First-principles data

formula; case; theory; remark; BE(Ir 4f7/2) relative to the Fermi edge with single-line experimental calibration [eV]; binding energy offset of the iridium 4f7/2 photoemission peak from the substrate's own peak [eV]; initial-state component of the Ir 4f7/2 binding energy shift with respect to the substrate line [eV]; screening component of the substrate-referenced iridium 4f7/2 binding-energy shift [eV]
uncovered (111) face of iridium; "surface Ir atom (bonded to 9 Ir, and to N of the adsorbate; 0.2 Å above the adsorbate-free surface's top heavy atom; one of 2 alike) beside intact adsorbed Ta(NMe2)5, coverage 0.98 per nm²"; r²SCAN ΔSCF on r²SCAN+rVV10 geometries; "its lab check passed, but had no case like this; partly dissociated, with a bond stretched by over 18%"; 60.62; -0.19; -0.28; 0.09